Calculated properties

| Compound | Symmetry | Case | Functional | Remark | Result |
|---|---|---|---|---|---|
| CrRhPt14 | #123 | - | PBEsol | - | N(E) within ~0.4 eV of EF 1.364 states/eV per atom; spin polarisation of the electronic states near the Fermi level 14.41 %; largest local magnetic moment (spin contribution) 2.434 μB |
| MnP-type PdSi | Pnma | Cu substituting for Pd, 1 in 16 | HISS | - | N(E) within ~0.4 eV of EF 0.218 states/eV per atom |
| Sc4AsS2 | #11 | - | LDA | - | N(E) within ~0.4 eV of EF 0.621 states/eV per atom |
| VMo2TaS8 | #156 | - | rVV10 | doubtful | N(E) within ~0.4 eV of EF 0.288 states/eV per atom; spin polarisation of the electronic states near the Fermi level -17.08 % |